Within Boltzmann equation in r2SCAN+rVV10, with Si's mass set to 105, AlSiHSe [No. 164] (temperature: 300, mass of: Si, mass: 105.0) is found to have a mean lattice thermal conductivity at 300 K by the Boltzmann equation in r2SCAN, with one element's mass changed of 5.84 W/(m K), a lattice thermal conductivity in its best direction at 300 K by the Boltzmann equation in r2SCAN, with one element's mass changed of 8.17 W/(m K), a mean lattice thermal conductivity with one isotope of each element at 300 K by the Boltzmann equation in r2SCAN, with one element's mass changed of 6.08 W/(m K), a mean width of the phonons, as a share of their frequency, at 300 K by the Boltzmann equation in r2SCAN, with one element's mass changed of 2.77 %, a share of the lattice thermal conductivity that is tunnelling between modes at 300 K by the Boltzmann equation in r2SCAN, with one element's mass changed of 5.46 % and a share of the heat-carrying phonons' scattering that is by four-phonon collisions at 300 K by the Boltzmann equation in r2SCAN, with one element's mass changed of 15.2 %. Bi₂CaNa₄ [No. 11] was studied in G0W0@r2SCAN (with r2SCAN's spin-orbit coupling added), where its computed least direct gap by G0W0 with spin-orbit coupling equals 0.58 eV and its computed excess of the least direct gap over the band gap by G0W0 with spin-orbit coupling equals 0.00 eV. Ir₂Si₃S₃ [No. 148] (temperature: 900, bands: hse06, carriers: holes, doping: 19) was studied in strained cells' levels (r2SCAN, without spin-orbit coupling), where its holes' deformation potential equals 2.8 eV. NbHo₃O₇ [No. 14] was studied in PBEsol (remark: 4f moments left out), where its magnetic moment equals 0.00 μB per atom. Within HSE06, Be₂N₃H₃B₂F₄ [No. 1] (carriers: holes) (remark: or more) is found to have a hole mass in HSE06, in the heaviest direction of 50 mₑ. Within G0W0@r2SCAN, Mg₂TeSe [No. 156] (start: r²SCAN) is found to have a least direct gap by G0W0 from r2SCAN of 3.55 eV and an excess of the least direct gap over the band gap by G0W0 from r2SCAN of 0.00 eV. Within r²SCAN, BeAg₂SiTe₄ [No. 82] (temperature: 300) is found to have a lattice thermal conductivity in its best direction at 300 K by the Boltzmann equation in r2SCAN of 1.67 W/(m K), a mean lattice thermal conductivity with one isotope of each element at 300 K by the Boltzmann equation in r2SCAN of 1.61 W/(m K), a share of the heat-carrying phonons' scattering that is by four-phonon collisions at 300 K by the Boltzmann equation in r2SCAN of 19.1 %, a free path beyond which half of the heat is carried at 300 K by the Boltzmann equation in r2SCAN of 58.5 nm, a lattice thermal conductivity along a at 300 K by the Boltzmann equation in r2SCAN of 1.67 W/(m K) and a lattice thermal conductivity along b at 300 K by the Boltzmann equation in r2SCAN of 1.67 W/(m K). In₂Pb₃S₆ [No. 12] was studied in r²SCAN, where its computed band gap equals 0.67 eV.